Ca2Pd12As7 in P-3, #147
functional: r2SCAN meta-GGA
electrons per atom (filled shells, Pd 4d): 9.2
band centre from the Fermi level (filled shells, Pd 4d): -3.43 eV
electrons per atom (filled shells, As 4s): 1.6
band centre from the Fermi level (filled shells, As 4s): -11.98 eV
electrons per atom (filled shells, As 4p): 3.7
band centre from the Fermi level (filled shells, As 4p): -4.41 eV